Simulation summary

In2GaAlAs4 (space group Amm2, no. 38)
functional: PET-OMAD-S (machine-learned potential)
formation energy: -0.27 eV per atom

RbMgAsCl6 (space group P312)
functional: HSE06
formation energy: -1.45 eV per atom